Calculated properties

Crystal	Method	Result
C-doped Mo Σ7(123) grain boundary (structure II, C at interstitial position 1 and C replacing the tight-site Mo atom)	r2SCAN (VASP, on a learned potential's structure, coarse mesh)	segregation energy per defect -1.72 eV
Ru grain boundary on (10-11) with interstitial hole 2 occupied by O	r2SCAN (our DFT code, on a learned potential's structure, cutoff ev: 700, mesh ang: 32)	segregation energy per defect -1.42 eV; boundary energy -1.12 J/m²
Cu Σ19(331) GB with S substituting for Cu at the open site in the 2× supercell	r2SCAN (VASP, on a learned potential's structure, cutoff ev: 450, mesh ang: 32)	segregation energy per defect -0.74 eV; boundary energy 0.51 J/m²
Mo Σ3(112) GB + O_i (site 2, 3× cell)	DFT (r2SCAN)	segregation energy per defect -1.67 eV; boundary energy -0.0600 J/m²; excess volume 0.235 Å; specific resistance 0.816 fΩ m²
Σ9(114) grain boundary in Mo, second form, with its roomy atom taken out and its tight atom taken out	LDA (VASP, on a learned potential's structure, mesh ang: 45)	segregation energy per defect -3.00 eV; boundary energy 2.182 J/m²
Ru grain boundary on (21-30) with interstitial hole 1 occupied by S	LDA (VASP, on a learned potential's structure, mesh ang: 32)	segregation energy per defect -2.82 eV
a Σ13(134) grain boundary in Mo with O in hole 3 and C for its roomy atom and its tight atom taken out	DFT (r2SCAN)	segregation energy per defect -1.21 eV; boundary energy 1.58 J/m²; excess volume 1.55 Å; specific resistance 1.299 fΩ m²
Ru grain boundary on (10-13) with interstitial hole 1 occupied by C	PET-MAD (a learned potential)	segregation energy per defect -0.98 eV; excess volume 0.264 Å
Ru (10-15) GB with C_i (site 1) + C_i (site 3) + O_Ru (tight site)	r2SCAN (our DFT code, on a learned potential's structure, cutoff ev: 650, mesh ang: 32)	segregation energy per defect -1.41 eV
(110) twist boundary (Σ = 3) of molybdenum with S occupying the spacious Mo site	LDA (Quantum ESPRESSO, on a learned potential's structure, mesh ang: 32)	segregation energy per defect -0.71 eV; boundary energy 0.1 J/m²
Σ7 (123) CSL boundary in copper with solute C in interstitial void 2	PET-MAD (a learned potential, grain ang: 18, relaxed ang: 12)	segregation energy per defect -0.66 eV; boundary energy 0.48 J/m²; excess volume 0.363 Å